Calculated properties

compound & space group & system & method & remark & result \\
\hline
L10 CuAu & P4/mmm & -4.5% biaxial strain in the (100) plane & rev-vdW-DF2 & doubtful & energy relative to the unstrained cell 15.07 meV/atom \\
powellite (MoCaO$_4$) & - & +2.25% shear strain between [110] and [001] & WC & - & energy relative to the unstrained cell 0.709 meV/atom; shear stress 0.797 GPa \\
HfMgN$_2$ & P3m1 & -1.5% biaxial strain in the (11-20) plane & DFT-r2SCAN & - & energy relative to the unstrained cell 6.941 meV/atom; mean in-plane stress, positive in tension -6.116 GPa \\
Cr$_3$NbC$_4$ & Pm-3m & -3% biaxial strain in the (001) plane, other dimensions held & SCAN+rVV10 & doubtful & energy relative to the unstrained cell 37.98 meV/atom; mean in-plane stress, positive in tension -23.51 GPa \\
TlNO$_2$ & P3$_1$21 & +1.2% biaxial strain in the (0001) plane & SG4 & - & energy relative to the unstrained cell 0.199 meV/atom; mean in-plane stress, positive in tension 0.444 GPa \\
Sn$_2$Pb$_4$S$_3$Se$_3$ & Cm & -1.5% biaxial strain in the (100) plane & DFT (LDA) & - & energy relative to the unstrained cell 2.921 meV/atom; mean in-plane stress, positive in tension -1.183 GPa \\
matlockite-type BiOBr & - & -3% biaxial strain in the (001) plane & PET-OMAD-S+D3(BJ) (machine-learned potential) & doubtful: it relaxed to a cell whose proportions differ from the given one's by over 8% & energy relative to the unstrained cell 16.09 meV/atom; mean in-plane stress, positive in tension -4.352 GPa \\
Al$_8$Fe$_4$La & I4/mmm & -2.25% biaxial strain in the (001) plane & DFT-PBEsol & - & energy relative to the unstrained cell 15.00 meV/atom; mean in-plane stress, positive in tension -7.310 GPa \\
Zn$_5$Ag & Cmmm & +1.2% biaxial strain in the (001) plane & DFT-r2SCAN & doubtful & energy relative to the unstrained cell 1.420 meV/atom \\
Cr$_2$SrKRbO$_8$ & R3m & +4.5% biaxial strain in the (0001) plane & DFT-PBEsol & - & energy relative to the unstrained cell 12.69 meV/atom; mean in-plane stress, positive in tension 2.757 GPa \\
zinc-blende HgTe & - & -3% biaxial strain in the (110) plane & LAK & - & energy relative to the unstrained cell 13.03 meV/atom; mean in-plane stress, positive in tension -1.848 GPa \\
ZnHg$_2$Cd$_2$Se$_3$S$_2$ & Cm & -1% biaxial strain in the (100) plane & PET-OMat-S (machine-learned potential) & - & energy relative to the unstrained cell 1.231 meV/atom; mean in-plane stress, positive in tension -0.730 GPa \\
InPdF$_6$ & P-1 & +2.4% uniaxial strain along [100] & DFT-PBEsol & - & energy relative to the unstrained cell -0.409 meV/atom; uniaxial stress, positive in tension 0.301 GPa \\
Sn$_4$Ge$_{10}$SiC & P1 & -1.5% biaxial strain in the (001) plane & DFT-PBEsol & - & energy relative to the unstrained cell 4.002 meV/atom; mean in-plane stress, positive in tension -1.818 GPa \\
Sn$_4$CuPt$_3$Ba$_2$ & P-4m2 & +4.5% uniaxial strain along [001] & PET-OMAD-S (machine-learned potential) & - & energy relative to the unstrained cell 7.977 meV/atom; uniaxial stress, positive in tension 2.499 GPa \\
VAu4 & C2/m & +3% biaxial strain in the (100) plane, other dimensions held & MACE-MPA-0 (machine-learned potential) & - & energy relative to the unstrained cell 24.47 meV/atom; mean in-plane stress, positive in tension 6.847 GPa \\